DFT results

formula  system  functional  remark  result
Cu(111) (clean surface)  (benzene)(1,3-cyclohexadiene)ruthenium adsorbed on a full inhibitor layer of aniline (bound by aniline → C6H6N* + ½ H2; 5.4 per nm²), less one molecule per cell,, lateral cell area: 1.48 nm²  r²SCAN+rVV10  -  shortest H–C distance between the molecule and an inhibitor (H in the molecule, C in the inhibitor) 2.65 Å; h(Ru) of the precursor above the uppermost heavy atom of the unperturbed layer 3.3 Å; net QTAIM (Bader) charge of the adsorbed species 0.01 e
NH₂/NH-terminated amorphous Si₃N₄ (4.3 NH₂/nm², 4.3 NH/nm²)  tricarbonyl(1,3-cyclohexadiene)ruthenium adsorbed on a full inhibitor layer of acetic acid (bound by AcOH + NH2* → C2H3O2* + NH3; 4.3 per nm²), lateral cell area: 1.16 nm²  r²SCAN+rVV10  one patch of a glass that a learned potential made; the slab has a lower form  shortest H–C distance between the molecule and an inhibitor (H in the molecule, C in the inhibitor) 2.70 Å; h(Ru) of the precursor above the uppermost heavy atom of the unperturbed layer 1.4 Å; net QTAIM (Bader) charge of the adsorbed species 0.00 e
Ru(0001) (clean surface)  bis(ethylcyclopentadienyl)ruthenium adsorbed on a full inhibitor layer of 1,3-diisopropylimidazol-2-ylidene (bound by IiPr → C9H15N2* + ½ H2; 1.9 per nm²), lateral cell area: 1.57 nm²  r²SCAN+rVV10  -  shortest H–C distance between the molecule and an inhibitor (H in the molecule, C in the inhibitor) 2.64 Å; h(Ru) of the precursor above the uppermost heavy atom of the unperturbed layer 3.1 Å; net QTAIM (Bader) charge of the adsorbed species -0.01 e
W(110) (clean surface)  (cyclopentadienyl)tris(dimethylamido)zirconium adsorbed on a full inhibitor layer of aniline (bound by aniline → C6H6N* + ½ H2; 2.7 per nm²), lateral cell area: 1.48 nm²  r²SCAN+rVV10  -  shortest H–C distance between the molecule and an inhibitor (H in the molecule, C in the inhibitor) 2.44 Å; h(Zr) of the precursor above the uppermost heavy atom of the unperturbed layer 1.6 Å; net QTAIM (Bader) charge of the adsorbed species -0.01 e
OH-covered Cu₂O(100) (5.6 bridging OH per nm²), a model for native Cu oxide  bis(ethylcyclopentadienyl)ruthenium adsorbed on a full inhibitor layer of 3-hexyne (bound by hexyne + H* → C6H11*; 2.8 per nm²), lateral cell area: 1.43 nm²  r²SCAN+rVV10  -  shortest H–C distance between the molecule and an inhibitor (H in the molecule, C in the inhibitor) 2.64 Å; h(Ru) of the precursor above the uppermost heavy atom of the unperturbed layer 1.6 Å; net QTAIM (Bader) charge of the adsorbed species 0.01 e